S$_{3}$TeW$_{2}$, substitutional Ta on the W site (next to 5 S and 1 Te) in a sheet, 1/12 substitution by r2SCAN meta-GGA → energy of substitution -0.80 eV
Ag$_{3}$Al$_{3}$Cu$_{2}$ (R3m), substitutional Zn on the Al site (next to 9 Al and 3 Cu), 1/12 substitution by r2SCAN meta-GGA → energy of substitution 0.25 eV
C$_{3}$N$_{3}$Nb$_{2}$Zr$_{4}$ (C2/m), substitutional Bi on the Zr site, 1/12 substitution by DFT (PBEsol) → energy of substitution 7.39 eV
HfV6Ge6 (P6/mmm), Mo substituting for V, 1 in 18 by DFT (PBEsol) (remark: doubtful) → energy of substitution 0.58 eV
AlAu (Cmcm), substitutional Ga on the Al site, 1/12 substitution by PET-OMAD-S (machine-learned potential) → energy of substitution 0.45 eV
HgMg$_{3}$Se$_{4}$ (Pmn2$_{1}$), substitutional Zn on the Hg site, 1/4 substitution by HSE06 hybrid DFT → energy of substitution -1.06 eV
Sr5Ga2Bi (Fmmm), Zn substituting for Ga, 1 in 8 by PET-OMat-S (machine-learned potential) → energy of substitution 0.56 eV
Ca$_{2}$Pt$_{9}$Y (C2/m), substitutional Hf on the Ca site, 1/6 substitution by PET-OMat-S (machine-learned potential) → energy of substitution 0.50 eV
2H-Se$_{2}$W (P6$_{3}$/mmc), substitutional Sn on the Se site, 1/16 substitution by DFT-LDA → energy of substitution 2.90 eV
S$_{2}$Se$_{2}$SnV (Cm), substitutional N on the Se site (next to 1 Sn and 2 V), 1/12 substitution by r2SCAN+D3(BJ) → energy of substitution 0.84 eV
Cd$_{5}$HgSe$_{3}$Te$_{3}$ (P3m1), substitutional P on the Se site (site 1 of 3), 1/9 substitution by MS-PBEl (remark: doubtful: it includes the strain energy of another functional's geometry) → energy of substitution 1.91 eV
HgTe$_{2}$Zn (Pmn2$_{1}$), substitutional Sb on the Te site (next to 3 Hg and 1 Zn), 1/16 substitution by r2SCAN+rVV10 → energy of substitution 1.10 eV
TaPd (P4/nmm), Ti substituting for Pd, 1 in 16 by HSE06 hybrid DFT → energy of substitution 1.81 eV
L12 Au$_{3}$Cu, substitutional Mo on the Au site, 1/24 substitution by r2SCAN meta-GGA (remark: doubtful) → energy of substitution 1.44 eV
Ag$_{5}$Ca$_{2}$Zn$_{5}$ (Pmmm), substitutional Y on the Ca site (next to 10 Ag and 8 Zn), 1/4 substitution by MACE-MPA-0 (machine-learned potential) → energy of substitution 0.02 eV
BaO$_{3}$Ti (C222$_{1}$), substitutional S on the O site (site 3 of 5), 1/18 substitution by DFT (PBEsol) → energy of substitution 3.42 eV
HfO$_{12}$W$_{4}$ (I4/mmm), substitutional Mo on the W site, 1/16 substitution by SG4 (remark: doubtful: it includes the strain energy of another functional's geometry) → energy of substitution 0.11 eV
SrV4O10 (P-1), Na substituting for V (site 2 of 4), 1 in 8 by r2SCAN+D3(BJ)-ATM → energy of substitution 6.02 eV
scheelite-type BaO$_{4}$W, substitutional Er on the W site, 1/4 substitution by DFT (PBEsol) → energy of substitution 5.09 eV
CCo$_{3}$CuLa (P6/mmm), substitutional P on the C site, 1/6 substitution by r2SCAN meta-GGA → energy of substitution -1.02 eV
BMg$_{3}$N$_{3}$ (P4/mmm), substitutional Ga on the B site, 1/8 substitution by r2SCAN+rVV10 → energy of substitution 3.37 eV
wolframite-type MgMoO4 (P2/c), Fe substituting for Mo, 1 in 4 by MS0 (remark: doubtful: it includes the strain energy of another functional's geometry) → energy of substitution 6.04 eV
IrRhZnAl (F-43m), Ag substituting for Rh, 1 in 8 by PET-OMat-S (machine-learned potential) → energy of substitution 1.22 eV
Mg4La2PdAu (Amm2), Ni substituting for Au, 1 in 4 by r2SCAN+rVV10 → energy of substitution 1.27 eV
Au$_{3}$GeSn$_{4}$Sr$_{2}$ (C222), substitutional Ag on the Au site (5-fold site), 1/9 substitution by r2SCAN meta-GGA → energy of substitution 0.65 eV
InN$_{4}$PZn$_{2}$ (Pmn2$_{1}$), substitutional Zr on the In site, 1/4 substitution by DFT (PBEsol) → energy of substitution -1.87 eV
Cd$_{2}$MgSTe$_{2}$ (Cm), substitutional Sb on the Te site (next to 2 Cd and 2 Mg), 1/12 substitution by SevenNet-0+D3(BJ) (machine-learned potential) → energy of substitution 1.15 eV
BaSi2 (P4332), Al substituting for Si, 1 in 32 by HSE06 hybrid DFT → energy of substitution 0.31 eV
delafossite YCuO2 (R-3m), Hf substituting for Y, 1 in 7 by DFT (PBEsol) → energy of substitution 1.81 eV
A15 Cr$_{3}$Rh, substitutional Be on the Cr site, 1/24 substitution by r2SCAN meta-GGA (remark: doubtful: the cells may differ in a second way, such as a distortion that only some of them made, so their differences needn't come from the stated change) → energy of substitution -5.33 eV
In4Al3P2As5 (P1), S substituting for As (site 2 of 5), 1 in 10 by DFT (PBEsol) (remark: doubtful) → energy of substitution -0.06 eV
Cu$_{2}$S$_{4}$SnZn (I$\bar{4}$2m), substitutional Be on the Zn site, 1/4 substitution by r2SCAN+D3(BJ) → energy of substitution -0.23 eV